First-principles data

Crystal	Symmetry	Functional	Mean first-shell distance ⟨R⟩ for the Zn site [Å]
monoclinic Ag$_{4}$Zn$_{2}$Sn$_{2}$SOTe$_{6}$	Cm, monoclinic	r2SCAN	2.524
monoclinic Ag$_{7}$Zn$_{3}$	C2/m, monoclinic	r2SCAN	2.808